First-principles data

According to PET-OMat-S (machine-learned potential), Zr3Fe2Cu (Cmmm) has a lowest ω_opt(Γ) (< 0 if imaginary) of 54.10 cm^-1.

At the PET-OMat-S (machine-learned potential) level, orthorhombic La₃Fe₂Ge₂ (#71) shows a lowest ω_opt(Γ) (< 0 if imaginary) of 54.57 cm^-1.

At the MEAM (force field) level, tetragonal Co₃Pd₅ (#123) shows a lowest ω_opt(Γ) (< 0 if imaginary) of 64.67 cm^-1.

According to PET-MAD-S 1.6 (machine-learned potential), SrPbCu2As2 (P-3m1) has a lowest ω_opt(Γ) (< 0 if imaginary) of 37.71 cm^-1.

At the PET-OMAD-S (machine-learned potential) level, trigonal silver indium selenide (AgInSe₂) (#156) shows a lowest ω_opt(Γ) (< 0 if imaginary) of 24.12 cm^-1.

At the PET-OMat-S (machine-learned potential) level, hexagonal TaWN₂ (#187) (-1.2% biaxial strain in the (0001) plane) shows a lowest ω_opt(Γ) (< 0 if imaginary) of 118.0 cm^-1.

According to PET-OMat-S (machine-learned potential), orthorhombic NbB₄ (#71) has a lowest ω_opt(Γ) (< 0 if imaginary) of 338.7 cm^-1.

According to r2SCAN+D3(BJ), monoclinic C₈H₆Se₂ (#14) has a lowest ω_opt(Γ) (< 0 if imaginary) of 33.59 cm^-1.

At the MACE-MPA-0 (machine-learned potential) level, perovskite MgGeO3 (Pnma) shows a lowest ω_opt(Γ) (< 0 if imaginary) of -57.48 cm^-1.

According to PET-OMAD-S (machine-learned potential), trigonal Ga₃B₃As₄Sb₂ (#156) has a lowest ω_opt(Γ) (< 0 if imaginary) of 40.45 cm^-1.

According to SevenNet-0 (machine-learned potential), tetragonal Ir₇GeSi₆ (#123) has a lowest ω_opt(Γ) (< 0 if imaginary) of -52.50 cm^-1.

At the PET-OMat-S (machine-learned potential) level, monoclinic Zr₄PdSi₄ (#12) shows a lowest ω_opt(Γ) (< 0 if imaginary) of 115.0 cm^-1.

At the PET-OMat-S (machine-learned potential) level, Ti2Si2CrC5 (P3m1) shows a lowest ω_opt(Γ) (< 0 if imaginary) of 78.70 cm^-1.

According to r²SCAN, tetragonal BaCdAsF (#129) (on the lattice of BaCdSbF) has a lowest ω_opt(Γ) (< 0 if imaginary) of 36.50 cm^-1.

According to SevenNet-0 (machine-learned potential), NaCdPS4 (I-4) has a lowest ω_opt(Γ) (< 0 if imaginary) of 22.14 cm^-1.

According to EAM (force field), trigonal PtCo₂Pd (#156) has a lowest ω_opt(Γ) (< 0 if imaginary) of 67.54 cm^-1.